Compound  Space group  System  Method  Remark  ⁵⁷Fe isotropic HFC constant [MHz]  Iron-57 axial hyperfine constant (A∥ − A_iso)/2 [MHz]
m-ZrO2  -  Fe_Zr defect, charge -2, spin 2, about C1 symmetry, nucleus: Fe with 6 O at 2.09 to 2.34 Å, part of the defect and with the most spin  r2SCAN on HSE06 geometries  transition-metal guests' couplings missed their lab check; the orbital term is left out, and may be large  -18.6  5.31
beta-Ga2O3  C2/m  Fe_Ga-Ca_Ga, charge +1, spin 3/2, on the Ga site with 6 O at a mean 2.00 Å and the Ga site with 6 O at a mean 2.00 Å, about C1 symmetry, nucleus: Fe with 6 O at 1.74 to 1.96 Å, part of the defect and with the most spin  r2SCAN on HSE06 geometries  transition-metal guests' couplings missed their lab check; the ground state is unsure; the orbital term is left out, and may be large  -12.2  -0.56